First-principles data

Task: estimate the ωB97M-V//ωB97X-D3(BJ) result for the gas-phase dissociation SnMeF3 → SnF3 + CH3 (remark: not checked against measurements).
Answer: ΔE_diss(0 K) 3.05 eV

Task: estimate the PBE0-D3(BJ)//ωB97X-D3(BJ) result for the reaction SiO(OH)₂(g) → Si(OH)₂(g) + O(g) (remark: not checked against measurements).
Answer: ΔE_diss(0 K) 5.61 eV

Task: estimate the B2GP-PLYP-D3(BJ)//ωB97X-D3(BJ) result for the gas-phase dissociation GeMe3I → GeMe2I + CH3 (remark: not checked against measurements).
Answer: ΔE_diss(0 K) 3.29 eV

Q: What does B2GP-PLYP-D3(BJ)//ωB97X-D3(BJ) give for the reaction ZrFCl(g) → ZrF(g) + Cl(g) (remark: not checked against measurements; a ground state's spin is unsure; spin-contaminated)?
A: The ΔE_diss(0 K) is 5.21 eV.

Task: estimate the r2SCAN-D4//ωB97X-D3(BJ) result for the reaction ReI₅(g) → ReI₄(g) + I(g) (remark: not checked against measurements).
Answer: ΔE_diss(0 K) 1.54 eV

Q: What does PBE0-D3(BJ)//ωB97X-D3(BJ) give for the gas-phase dissociation Mo(CO)5(N2) → Mo(CO)5 + N2 (remark: not checked against measurements)?
A: The ΔE_diss(0 K) is 0.87 eV.

Q: What does r2SCAN-D4//ωB97X-D3(BJ) give for the dissociation of gaseous PdH into Pd and H atoms (remark: not checked against measurements)?
A: The ΔE_diss(0 K) is 2.64 eV.

Task: estimate the PBE0-D3(BJ)//ωB97X-D3(BJ) result for the gas-phase dissociation InCl2(NHtBu) → InCl2 + NHtBu (remark: not checked against measurements).
Answer: ΔE_diss(0 K) 2.58 eV